Computed values

(100) silicon with a 2×1 dimer reconstruction and every dimer atom singly H-terminated, etch step (*Si)2(*SiH)SiH + NF2(g) → (*Si)2(*SiH)Si• + NHF2(g) (NF2• taking H), 1.18 nm² surface cell
functional: rev-vdW-DF2//r2SCAN+rVV10
remark: not checked against measurements
ΔE_ads prior to reaction (< 0 when bound): -0.12 eV
relative energy of the separated products (separated reactants = 0): 0.15 eV
adsorbed product complex energy with respect to the isolated reactants: -0.09 eV
desorption energy E_des of the volatile product: 0.24 eV

amorphous SiO2 with a surface OH concentration of 4.1 × 10¹⁴ cm⁻², etch step (*O)2SiF2 + HBr(g) → (*O)SiBrF2 + *OH (HBr breaking the Si-O back bond; once the site has reacted with 1 HF), cleavage of the 1.61 Å bond of the Si initially coordinated by F at 1.57 and 1.58 Å and O at 1.60 and 1.61 Å, cell area 1.45 nm²
functional: HSE06-D3(BJ)//r2SCAN+rVV10 with a CCSD(T) cluster correction
remark: not checked against measurements; one patch of a glass that a learned potential made; one site of one small amorphous model; the surface is metastable, as it has a lower form
ΔE_ads prior to reaction (< 0 when bound): -0.45 eV
ΔE (separated reactants → product): 0.15 eV

Si(001) surface with a 2×1 surface unit cell and Cl termination, reaction Si2H6(g) + Cl* → SiH3* + SiH3Cl(g) (exchange with a surface group; the two bonds swap partners) at a surface Ge atom next to Si, 2.36 nm² surface cell
functional: RPBE//r2SCAN+rVV10
remark: not checked against measurements
adsorption energy of the reactant before it reacts (negative values mean binding): 0.16 eV
reaction energy after desorption of the gaseous product, relative to the separated reactants: -0.46 eV
product-complex energy relative to the separated reactants (products adsorbed, not yet desorbed): 0.72 eV

4H-SiC(0001), with one OH on each top Si atom, reaction O-H* + MoO2Cl2 → O-MoO2Cl* + HCl (first ligand exchange), 0.98 nm² surface cell
functional: rev-vdW-DF2//r2SCAN+rVV10
remark: not checked against measurements; on the hexagonally stacked one of this polytype's two terraces
adsorption energy of the reactant before it reacts (negative values mean binding): -0.33 eV
reaction energy after desorption of the gaseous product, relative to the separated reactants: -0.15 eV
reaction energy ΔE, separated reactants → separated products, at the most favorable site found: -0.23 eV
product-complex energy relative to the separated reactants (products adsorbed, not yet desorbed): -0.44 eV
desorption energy E_des (gaseous product): 0.29 eV

H-covered Ge(110) surface, apart from the reacting sites, reaction SiH4(g) → SiH3* + H* (dissociative adsorption) at two bonded surface atoms (bare Ge and bare Ge), 1.36 nm² surface cell
functional: RPBE//r2SCAN+rVV10
remark: not checked against measurements
adsorption energy of the reactant before it reacts (negative values mean binding): 0.18 eV
reaction energy ΔE, separated reactants → product: -0.78 eV

clean GaN(10-10) surface, etch step *NH + HF(g) → F (on 1 Ga) + *NH-H (HF splitting its H-F bond; once the site has reacted with 1 HF), 0.99 nm² surface cell
functional: RPBE//r2SCAN+rVV10
remark: not checked against measurements
ΔE_ads prior to reaction (< 0 when bound): -0.67 eV
ΔE (separated reactants → product): -0.95 eV